First-principles data

According to transition-state theory on HSE06-D3(BJ)//r2SCAN+rVV10, Mo(CO)6 adsorbed on a full inhibitor layer of benzotriazole (bound by benzotriazole + NH2* → C6H4N3* + NH3; 3.4 per nm²) on a-Si3N4 with 4.3 NH2/nm² and 4.3 NH/nm² (1.16 nm² periodic slab model) (remark: not checked against measurements; one patch of a glass that a learned potential made; the slab has a lower form; with estimated vibrations) has a k_B T² d ln k_des/dT for molecular desorption at 250 °C of 0.58 eV, a log10 of the rate coefficient for molecular desorption in s⁻¹ at 150 °C of 9.4, a log10 of the rate coefficient for molecular desorption in s⁻¹ at 250 °C of 10.8 and a log10 of the rate coefficient for molecular desorption in s⁻¹ at 350 °C of 11.7.